{"formula": "TaW3S4Se4", "sg": "Imm2", "case": "neutral W vacancy (next to 4 S and 2 Se), 24-atom cell", "xc": "rVV10", "density of states within about 0.4 eV of the Fermi level [states/eV per atom]": 0.258}
{"formula": "(1 1 0) AgScSrSSe2 surface", "sg": "#63", "case": "11.5 Å film", "xc": "DFT (PBEsol)", "ionization energy [eV]": 4.91}